Calculated properties

1. amorphous InGaZnO4 of low density (5.53 g/cm³), In atom (bonded to 5 O; 3.53 Å from the defect) at interstitial H (charge -1; as H on metal; nearest metals Ga at 1.6 Å, Zn at 1.7 Å, Ga at 3.1 Å, Ga at 3.1 Å and Ga at 3.1 Å): LAK on r2SCAN geometries (remark: such values missed their lab check, which had only other elements; a learned potential made the glass; usually not the lowest form at this charge) ¹¹⁵In NMR quadrupolar coupling parameter C_Q 161 MHz
2. amorphous multicomponent oxide with In, Ga and Zn cations in a mole ratio of 4:2:3, In atom (neighbours O at 2.07, 2.08, 2.10 and 2.13 Å; nearest metal Ga at 3.12 Å; 2.49 Å from the defect) at interstitial H (charge +1; as a hydroxyl; nearest metals Zn at 2.4 Å, In at 2.5 Å, Zn at 2.5 Å, In at 2.6 Å and In at 2.6 Å): r²SCAN (remark: such values missed their lab check, which had only other elements; a learned potential made the glass) ¹¹⁵In NMR quadrupolar coupling parameter C_Q 183 MHz, electric-field-gradient (EFG) asymmetry η 0.56
3. amorphous multicomponent oxide with In, Ga and Zn cations in a mole ratio of 4:1:1, In atom (bonded to 6 O; 3.81 Å from the defect) at an O vacancy (charge 0; the missing O was bonded to 2 In, 1 Ga and 1 Zn; nearest metals Ga at 1.3 Å, In at 2.0 Å, In at 2.4 Å, Zn at 2.5 Å and In at 3.5 Å): HSE06 on r2SCAN geometries (remark: such values missed their lab check, which had only other elements; a learned potential made the glass) ¹¹⁵In NMR quadrupolar coupling parameter C_Q 262 MHz
4. amorphous multicomponent oxide with In, Ga and Zn cations in a mole ratio of 1:1:2, In atom (bonded to 6 O at 2.10 to 2.28 Å) (the lower in coupling of 2 such), defect-free quenched configuration #6: r2SCAN with semicore states (remark: such values missed their lab check, which had only other elements; a learned potential made the glass) ¹¹⁵In NMR quadrupolar coupling parameter C_Q -132 MHz
5. amorphous multicomponent oxide with In, Ga and Zn cations in a mole ratio of 5:1:6, In atom (bonded to 6 O; to 5 O without the defect; 3.68 Å from the defect) at an O vacancy holding one H (charge -1; as H on metal; the missing O was bonded to 2 In and 2 Zn; nearest metals Zn at 2.0 Å, Zn at 2.1 Å, In at 2.1 Å, In at 2.3 Å and In at 3.7 Å): LAK on r2SCAN geometries (remark: such values missed their lab check, which had only other elements; a learned potential made the glass; metals trap two of the electrons, and in HSE06 such forms are almost never as stable as charge +1; includes a lasting rearrangement of the glass) ¹¹⁵In NMR quadrupolar coupling parameter C_Q -295 MHz
6. amorphous oxide of In and Zn in the atomic ratio 2:1, In atom (bonded to 4 O; 3.34 Å from the defect) at an O vacancy (charge 0; the missing O was bonded to 3 In; nearest metals In at 1.4 Å, In at 2.1 Å, In at 2.4 Å, In at 3.3 Å and In at 3.3 Å): LAK on r2SCAN geometries (remark: such values missed their lab check, which had only other elements; a learned potential made the glass) ¹¹⁵In NMR quadrupolar coupling parameter C_Q -238 MHz
7. amorphous oxide of In and Zn in the atomic ratio 1:1, In atom (bonded to 6 O at 2.11 to 2.40 Å), defect-free quenched configuration #1: LAK on r2SCAN geometries (remark: such values missed their lab check, which had only other elements; a learned potential made the glass) ¹¹⁵In NMR quadrupolar coupling parameter C_Q 177 MHz
8. amorphous multicomponent oxide with In, Ga and Zn cations in a mole ratio of 1:3:2, In atom (neighbours O at 2.11, 2.14, 2.14, 2.16 and 2.35 Å; nearest metal Ga at 2.97 Å; 2.27 Å from the defect) at an O vacancy (charge +2; the missing O was bonded to 1 In, 1 Ga and 1 Zn; nearest metals Zn at 1.7 Å, Ga at 2.0 Å, In at 2.3 Å, Ga at 2.6 Å and Ga at 2.8 Å): LAK on r2SCAN geometries (remark: such values missed their lab check, which had only other elements; a learned potential made the glass) ¹¹⁵In NMR quadrupolar coupling parameter C_Q 142 MHz, electric-field-gradient (EFG) asymmetry η 0.81
9. amorphous In-Ga-Zn oxide (In:Ga:Zn = 2:1:3), In atom (bonded to 5 O and 1 H; to 5 O without the defect; 2.07 Å from the defect) at an O vacancy holding two H (charge 0; as two H on metals; the missing O was bonded to 1 In and 2 Zn; nearest metals Zn at 2.2 Å, In at 2.2 Å, Zn at 2.4 Å, In at 2.9 Å and Zn at 3.2 Å): LAK on r2SCAN geometries (remark: such values missed their lab check, which had only other elements; a learned potential made the glass) ¹¹⁵In NMR quadrupolar coupling parameter C_Q -194 MHz
10. amorphous oxide of In and Ga in the atomic ratio 1:1, In atom (bonded to 5 O; 2.78 Å from the defect) at an O vacancy holding two H (charge +2; as one H on metal and a hydroxyl; the missing O was bonded to 2 In and 1 Ga; nearest metals Ga at 1.9 Å, In at 2.3 Å, In at 2.3 Å, Ga at 3.6 Å and In at 3.7 Å): HSE06 on r2SCAN geometries (remark: such values missed their lab check, which had only other elements; a learned potential made the glass) ¹¹⁵In NMR quadrupolar coupling parameter C_Q 213 MHz
11. amorphous In-Ga oxide (In:Ga = 3:1), In atom (bonded to 6 O at 2.12 to 2.34 Å), defect-free, quenched sample 4: r2SCAN with semicore states (remark: such values missed their lab check, which had only other elements; a learned potential made the glass) ¹¹⁵In NMR quadrupolar coupling parameter C_Q 190 MHz
12. amorphous multicomponent oxide with In, Ga and Zn cations in a mole ratio of 5:1:3, In atom (bonded to 5 O at 2.07 to 2.23 Å), defect-free quenched configuration #2: LAK on r2SCAN geometries (remark: such values missed their lab check, which had only other elements; a learned potential made the glass) ¹¹⁵In NMR quadrupolar coupling parameter C_Q 115 MHz
13. amorphous oxide of In and Ga in the atomic ratio 1:2, In atom (bonded to 6 O; to 5 O without the defect; 3.75 Å from the defect) at interstitial H (charge -1; as H on metal; nearest metals In at 1.8 Å, Ga at 1.9 Å, Ga at 3.2 Å, In at 3.3 Å and Ga at 3.7 Å): HSE06 on r2SCAN geometries (remark: such values missed their lab check, which had only other elements; a learned potential made the glass; usually not the lowest form at this charge) ¹¹⁵In NMR quadrupolar coupling parameter C_Q 346 MHz
14. amorphous multicomponent oxide with In, Ga and Zn cations in a mole ratio of 1:2:1, In atom (bonded to 5 O; 3.99 Å from the defect) at interstitial H (charge -1; as a hydroxyl; nearest metals Zn at 2.5 Å, Zn at 2.5 Å, Zn at 2.5 Å, Ga at 3.2 Å and Ga at 3.2 Å): HSE06 on r2SCAN geometries (remark: such values missed their lab check, which had only other elements; a learned potential made the glass; metals trap two of the electrons, and in HSE06 such forms are almost never as stable as charge +1; includes a lasting rearrangement of the glass) ¹¹⁵In NMR quadrupolar coupling parameter C_Q -141 MHz
15. amorphous In-Ga oxide (In:Ga = 2:1), In atom (bonded to 6 O at 2.02 to 2.62 Å), defect-free, quenched sample 2: r²SCAN (remark: such values missed their lab check, which had only other elements; a learned potential made the glass) ¹¹⁵In NMR quadrupolar coupling parameter C_Q 257 MHz, electric-field-gradient (EFG) asymmetry η 0.32
16. amorphous multicomponent oxide with In, Ga and Zn cations in a mole ratio of 3:2:1, In atom (bonded to 5 O; 2.62 Å from the defect) at an O vacancy (charge 0; the missing O was bonded to 3 In and 1 Ga; nearest metals In at 1.4 Å, Ga at 2.1 Å, In at 2.3 Å, In at 2.6 Å and Zn at 3.3 Å): HSE06 on r2SCAN geometries (remark: such values missed their lab check, which had only other elements; a learned potential made the glass; it may ionize in a larger cell) ¹¹⁵In NMR quadrupolar coupling parameter C_Q 206 MHz